rev-vdW-DF2 predicts that Ru(0001) with adsorbed Ru(CH₂CHCH) has a shortest bond between an Ru atom of the adsorbate and an Ru atom of the surface of 2.32 Å, a shortest interfacial C–Ru bond, adsorbate C to surface Ru of 2.02 Å, a shortest interfacial H–Ru bond, adsorbate H to surface Ru of 1.89 Å, a longest intra-adsorbate C-H bond length of 1.19 Å, a longest carbon-carbon bond length in the adsorbate of 1.46 Å and a ruthenium–carbon bond length in the adsorbate of 2.07 Å.